NH₂- and H-covered AlN(10-10), each outermost Al bearing one NH₂ and each outermost N one H, reaction N-AlEt2* + NH3 → N-AlEt(NH2)* + C2H6 (co-reactant's ligand exchange; following N-H* + AlEt3 → N-AlEt2* + C2H6; the grafted Al is bonded to one N and one NH2 of the surface), 0.93 nm² cell; RPBE//r²SCAN+rVV10 (remark: not checked against measurements); binding energy before reaction (negative if bound) 0.02 eV; reaction energy from separated reactants to separated products -1.25 eV; best-site reaction energy including product desorption, from separated reactants to separated products (best of the sites found) -1.39 eV; reaction energy to the adsorbed product state, referenced to the separated reactants, before desorption -1.04 eV; energy needed to release the adsorbed product into the gas phase -0.21 eV
α-cristobalite SiO₂(101) surface with 4.9 single silanols/nm², etch step (*CH2)2(*O)SiF + HF(g) → (*CH2)2SiF2 + *OH (HF breaking the Si-O back bond; CH2 in place of two of the site's O neighbours), 1.63 nm² cell; HSE06-D3(BJ)//r²SCAN+rVV10 with a ωB97M-V cluster correction (remark: not checked against measurements); binding energy of the reactant to the surface (negative if bound) -0.63 eV; energy of reaction (infinitely separated reactants to product) -0.11 eV
slab of Si(110) whose top-layer atoms are each capped with one H, etch step (*Si)(*SiH)2SiH + H2O(g) → (*Si)(*SiH)SiH(OH) + *SiH2 (H2O breaking the Si-Si chain bond), 1.25 nm² cell; rev-vdW-DF2//r²SCAN+rVV10 (remark: not checked against measurements); binding energy of the reactant to the surface (negative if bound) -0.13 eV; energy of reaction (infinitely separated reactants to product) 0.26 eV
β-phase Si₃N₄(0001) with surface group densities of 6.0 nm⁻² (NH₂) and 6.0 nm⁻² (NH), reaction N-SiH2Cl* + NH3 → N-SiH2(NH2)* + HCl (co-reactant's ligand exchange; following N-H* + SiH2Cl2 → N-SiH2Cl* + HCl; the grafted Si is bonded to one NH of the surface), 1.50 nm² cell; RPBE//r²SCAN+rVV10 (remark: not checked against measurements); binding energy before reaction (negative if bound) -0.01 eV; reaction energy from separated reactants to separated products 0.64 eV; reaction energy to the adsorbed product state, referenced to the separated reactants, before desorption 0.62 eV; energy needed to release the adsorbed product into the gas phase 0.02 eV
H-covered Ge(001)-2×1, reaction SiH4(g) + H* → SiH3* + H2(g) (exchange with a surface group; the molecule's Si atom gives one of its own H atoms to the leaving group, and takes the surface's) at a surface Ge atom, 2.56 nm² cell; rev-vdW-DF2//r²SCAN+rVV10 (remark: not checked against measurements); binding energy before reaction (negative if bound) -0.19 eV; reaction energy from separated reactants to separated products -0.33 eV; reaction energy to the adsorbed product state, referenced to the separated reactants, before desorption -0.35 eV; energy needed to release the adsorbed product into the gas phase 0.02 eV
Si₀.₅Ge₀.₅(100)-(2×1) surface, each dimer atom capped by one Cl, etch step (*Si)SiCl3 + HCl(g) → *SiH + SiCl4(g) (HCl breaking the last Si-Si back bond; once the site has reacted with 2 HCl), 1.22 nm² cell; rev-vdW-DF2//r²SCAN+rVV10 (remark: not checked against measurements; includes the strain of a crowded layer; one random arrangement of the alloy); initial-state adsorption energy E_ads (negative values indicate binding) -0.16 eV; reaction energy from the separated reactants to the separated products -1.42 eV; reaction energy to the adsorbed products, referenced to the separated reactants, excluding desorption -1.81 eV; energy of the desorbed gaseous product relative to its adsorbed state 0.39 eV
H-covered GaP(001)-2×2, reaction GaCH3(g) + H* → GaH(CH3)* (insertion in a surface bond) at a surface P atom, one H on each dimer, 1.18 nm² cell; RPBE//r²SCAN+rVV10 (remark: not checked against measurements); binding energy before reaction (negative if bound) -0.09 eV; E_rxn (product vs. separated reactants) -0.88 eV
F-covered amorphous HfO₂ (6.7 F atoms/nm²), ligand transfer F* + SiCl2(CH3)2 → Cl* + SiFCl(CH3)2, which hands Cl to a top Hf atom (originally bonded to 5 F and 1 O), 1.19 nm² cell; RPBE//r²SCAN+rVV10 (remark: not checked against measurements; one patch of a glass that a learned potential made; the surface is metastable, as it has a lower form); initial-state adsorption energy E_ads (negative values indicate binding) 0.17 eV; reaction energy from the separated reactants to the separated products -0.11 eV; reaction energy to the adsorbed products, referenced to the separated reactants, excluding desorption 0.33 eV; energy of the desorbed gaseous product relative to its adsorbed state -0.44 eV
fluorinated α-Al2O3(0001), with 15.3 F per nm², ligand transfer F* + Zn(CH3)2 → CH3* + ZnF(CH3), which hands CH3 to a top Al atom (originally bonded to 3 O and 3 F), 1.37 nm² cell; r²SCAN+rVV10 (remark: not checked against measurements); initial-state adsorption energy E_ads (negative values indicate binding) -0.30 eV; ΔE_r between separated reactants and separated products, surface in its lowest-lying structure found 1.84 eV
GaN(10-10), with one F on each top Ga and one H on each top N, etch step *NH + HCl(g) → Cl (on 1 Ga) + *NH-H (HCl splitting its H-Cl bond), 0.99 nm² cell; RPBE//r²SCAN+rVV10 (remark: not checked against measurements); binding energy of the reactant to the surface (negative if bound) -0.03 eV; energy of reaction (infinitely separated reactants to product) 1.68 eV